First-principles data

According to optB88-vdW//rev-vdW-DF2, the elementary step Mo(cyclo[C(CHCH3)CHCHCHCHCH])(ads) → Mo(ads) + cyclo[C(CHCH3)CHCHCHCHCH](ads) on the Mo(321) surface (remark: the same calculation in rev-vdW-DF2 missed its lab check; no saddle, as the path falls straight to the products) has a top of the proposed energy profile, referenced to the adsorbed reactant of 0.29 eV.